vapor-phase conversion of ScCl₃ and Si₂H₆ into ScHCl₂ and SiH₃SiH₂Cl by exchange of ligands by collision-limit rate theory on CCSD(T)//ωB97X-D3(BJ) (remark: not checked against measurements; no saddle was found, and the real rate may be far lower) -> log10 of an upper limit on the rate constant (cm³ molecule⁻¹ s⁻¹) at 100 °C in the high-pressure limit -27.8, log10 of an upper limit on the rate constant (cm³ molecule⁻¹ s⁻¹) at 200 °C in the high-pressure limit -23.5, log10 of an upper limit on the rate constant (cm³ molecule⁻¹ s⁻¹) at 300 °C in the high-pressure limit -20.8, log10 of an upper limit on the rate constant (cm³ molecule⁻¹ s⁻¹) at 400 °C in the high-pressure limit -18.8
vapor-phase conversion of RhCl(PF₃)₂ and AlH(CH₃)₂ into RhH(PF₃)₂ and Al(CH₃)₂Cl by exchange of ligands by collision theory for hard spheres 5 Å across (remark: not checked against measurements; no saddle was found, and the real rate may be far lower; the pair may be trapped as a complex) -> log10 of an upper limit on the rate constant (cm³ molecule⁻¹ s⁻¹) at 100 °C in the high-pressure limit -9.5, log10 of an upper limit on the rate constant (cm³ molecule⁻¹ s⁻¹) at 200 °C in the high-pressure limit -9.4, log10 of an upper limit on the rate constant (cm³ molecule⁻¹ s⁻¹) at 300 °C in the high-pressure limit -9.4, log10 of an upper limit on the rate constant (cm³ molecule⁻¹ s⁻¹) at 400 °C in the high-pressure limit -9.4
gas-phase insertion Al(CH3CH(CH3)O)(CH3)2 + SiCl2 → Al(CH3CH(CH3)O)(SiCl2CH3)(CH3) by collision theory for hard spheres 5 Å across (remark: not checked against measurements; no saddle was found, and the real rate may be far lower; may be far slower at low pressure) -> log10 of an upper limit on the rate constant (cm³ molecule⁻¹ s⁻¹) at 100 °C in the high-pressure limit -9.5, log10 of an upper limit on the rate constant (cm³ molecule⁻¹ s⁻¹) at 200 °C in the high-pressure limit -9.5, log10 of an upper limit on the rate constant (cm³ molecule⁻¹ s⁻¹) at 300 °C in the high-pressure limit -9.4, log10 of an upper limit on the rate constant (cm³ molecule⁻¹ s⁻¹) at 400 °C in the high-pressure limit -9.4
gas-phase reaction HfCl4 + Si(NH2)(OSiH3)3 → Hf(NHSi(OSiH3)3)Cl3 + HCl, second reactant: a molecular model of an amino group on oxide; surface modeled: silicon oxynitride by collision-limit rate theory on r2SCAN-D4//ωB97X-D3(BJ) (remark: not checked against measurements; no saddle was found, and the real rate may be far lower; the pair has a much lower bound form, so the molecule may stay on the site instead; the new group bends back onto the metal, which a surface may not allow; a second search found a slower path, over a saddle) -> log10 of an upper limit on the rate constant (cm³ molecule⁻¹ s⁻¹) at 100 °C in the high-pressure limit -17.2, log10 of an upper limit on the rate constant (cm³ molecule⁻¹ s⁻¹) at 200 °C in the high-pressure limit -16.1, log10 of an upper limit on the rate constant (cm³ molecule⁻¹ s⁻¹) at 300 °C in the high-pressure limit -15.4, log10 of an upper limit on the rate constant (cm³ molecule⁻¹ s⁻¹) at 400 °C in the high-pressure limit -14.9
vapor-phase conversion of NiCl₂ and AlH₃ into NiHCl and AlH₂Cl by exchange of ligands by collision-limit rate theory on r2SCAN-D4//ωB97X-D3(BJ) (remark: not checked against measurements; no saddle was found, and the real rate may be far lower; the pair may be trapped as a complex) -> log10 of an upper limit on the rate constant (cm³ molecule⁻¹ s⁻¹) at 100 °C in the high-pressure limit -9.4, log10 of an upper limit on the rate constant (cm³ molecule⁻¹ s⁻¹) at 200 °C in the high-pressure limit -9.3, log10 of an upper limit on the rate constant (cm³ molecule⁻¹ s⁻¹) at 300 °C in the high-pressure limit -9.3, log10 of an upper limit on the rate constant (cm³ molecule⁻¹ s⁻¹) at 400 °C in the high-pressure limit -9.2
gas-phase formation of Sc(SiHCl₂)Cl₂ and HCl from ScCl₃ and SiH₂Cl₂ by silylation by collision-limit rate theory on r2SCAN-D4//ωB97X-D3(BJ) (remark: not checked against measurements; no saddle was found, and the real rate may be far lower; a second search found a slower path, over a saddle) -> log10 of an upper limit on the rate constant (cm³ molecule⁻¹ s⁻¹) at 100 °C in the high-pressure limit -31.3, log10 of an upper limit on the rate constant (cm³ molecule⁻¹ s⁻¹) at 200 °C in the high-pressure limit -26.7, log10 of an upper limit on the rate constant (cm³ molecule⁻¹ s⁻¹) at 300 °C in the high-pressure limit -23.7, log10 of an upper limit on the rate constant (cm³ molecule⁻¹ s⁻¹) at 400 °C in the high-pressure limit -21.6
vapor-phase conversion of TiF₄ and Al(CH₃)₂Cl into TiClF₃ and Al(CH₃)₂F by exchange of ligands by collision-limit rate theory on r2SCAN-D4//ωB97X-D3(BJ) (remark: not checked against measurements; no saddle was found, and the real rate may be far lower) -> log10 of an upper limit on the rate constant (cm³ molecule⁻¹ s⁻¹) at 100 °C in the high-pressure limit -9.7, log10 of an upper limit on the rate constant (cm³ molecule⁻¹ s⁻¹) at 200 °C in the high-pressure limit -9.6, log10 of an upper limit on the rate constant (cm³ molecule⁻¹ s⁻¹) at 300 °C in the high-pressure limit -9.6, log10 of an upper limit on the rate constant (cm³ molecule⁻¹ s⁻¹) at 400 °C in the high-pressure limit -9.5
gas-phase oxidative addition Ru(CH3)Cp(CO) + SiH2Cl2 → RuH(SiHCl2)(CH3)Cp(CO) by collision theory for hard spheres 5 Å across (remark: not checked against measurements; no saddle was found, and the real rate may be far lower; may be far slower at low pressure) -> log10 of an upper limit on the rate constant (cm³ molecule⁻¹ s⁻¹) at 100 °C in the high-pressure limit -9.6, log10 of an upper limit on the rate constant (cm³ molecule⁻¹ s⁻¹) at 200 °C in the high-pressure limit -9.5, log10 of an upper limit on the rate constant (cm³ molecule⁻¹ s⁻¹) at 300 °C in the high-pressure limit -9.5, log10 of an upper limit on the rate constant (cm³ molecule⁻¹ s⁻¹) at 400 °C in the high-pressure limit -9.4